## C (Fd-3m), Fe on C's site, charge +1, 1 unpaired electron
DFT-r2SCAN results
nearest-neighbor Fe–C distance (4 C atoms): 1.75 Å
stretching force constant between iron and each of its 4 nearest carbon atoms: 26.1 eV/Å²